Simulation summary

| Formula | Space group | System | Functional | Remark | Result | measured |
|---|---|---|---|---|---|---|
| CuSbS2 | C2/c | (001) slab, t_film = 5.3 Å | DFT-HSE06 | doubtful | calculated minimum direct energy gap 0.883 eV | bulk CuSbS2 (phase not stated): smallest direct gap = 1.69 eV (4 K, optical absorption) |
| Cd3Zn2SeTe4 | Imm2 | - | DFT-PBEsol | - | hole conductivity effective mass (directional harmonic mean) 0.149 m0; shear modulus (VRH average) 17.38 GPa; VRH Young's modulus 46.37 GPa; Poisson's ratio (Voigt–Reuss–Hill average) 0.334; polycrystalline P-wave velocity 3.470 km s⁻¹ | - |
| ZnHfN2 (zinc hafnium nitride) | P3m1 | (11-20) slab, t_film = 9.7 Å | DFT-HSE06 | - | specific surface energy 1.6 J m-2 | - |
| intermetallic V2Ni13 | P-1 | neutral missing Ni atom (site 4 of 7), 30-atom supercell, Ni-rich conditions | DFT-HSE06 | doubtful: it includes the strain energy of another functional's geometry | defect formation enthalpy ΔH_f 1.3 eV | - |
| Mg2CdS2Se | Cmc21 | - | MACE-MPA-0 (machine-learned potential) | - | formation enthalpy -1.1 eV/atom | - |
| CaCo4Sn6 | I-42m | (001) surface, 4.6 Å film | DFT-HSE06 | doubtful: it includes the strain energy of another functional's geometry | specific surface energy 1.3 J m-2 | - |
| TiMo3W2PtAl | Pm | - | r2SCAN-L | - | atomic volume 16 Å³ per atom | - |
| Te3As4 | C2/m | - | r2SCAN+D3(BJ) | - | DOS within ~0.4 eV of E_F 0.149 states/eV per atom | - |
| intermetallic MnFeCoNi | I-4m2 | - | DFT-r2SCAN | doubtful: it includes the strain energy of another functional's geometry | formation enthalpy 0.1 eV/atom | - |
| intermetallic Fe3Co4 | R3m | neutral missing Co atom (next to 4 Co and 4 Fe), 28-atom supercell | DFT-PBEsol | - | mean outward relaxation of the nearest neighbours around the defect -0.082 Å; maximum host-atom displacement Δr_max 0.180 Å | - |
| Y2S2Se | Immm | (100) slab, t_film = 12.0 Å | HSEsol | - | calculated band-gap energy 2.3 eV | - |
| AgSn2Sb (silver tin antimonide) | R-3m | (11-20) slab, t_film = 8.4 Å | SCAN+rVV10 | - | calculated band-gap energy 0.0 eV | - |